Computed values

otherwise H-covered Si0.5Ge0.5(001)-2×1, strained to the lattice of Si (−2.0%), reaction Cl* + H* → HCl(g) (recombinative desorption) at neighbouring atoms of two dimers in one row (Si-Cl and Ge-H), 2.36 nm² cell by rev-vdW-DF2//r2SCAN+rVV10 (remark: not checked against measurements; a state with two lone dangling bonds may have a lower, spin-polarized form; one random arrangement of the alloy) → reaction energy including product desorption 2.78 eV
reaction Si(CH3)2(N(C(CH3)(NCH(CH3)2))(CH(CH3)2))* → iPr-amd* + Si(CH3)2* on Cu(111), iPr-amd: N,N'-diisopropylacetamidinate by optB88-vdW//rev-vdW-DF2 (remark: not checked against measurements) → energy change of the surface reaction, each species adsorbed on its own 0.43 eV